{"compound": "VZrCN", "space_group": "P3m1, no. 156", "method": "RPBE", "remark": "doubtful: it includes the strain energy of another functional's geometry", "E_form [eV atom⁻¹]": -0.5}
{"compound": "Ti3Ni3Al2", "space_group": "Pm", "method": "DFT-PBEsol", "E_form [eV atom⁻¹]": -0.4}
{"compound": "HfZrNi2Al2", "space_group": "Amm2", "method": "DFT-PBEsol", "E_form [eV atom⁻¹]": -0.7}
{"compound": "BaSc2TiO6", "space_group": "R32, no. 155", "method": "DFT-PBE", "E_form [eV atom⁻¹]": -3.0}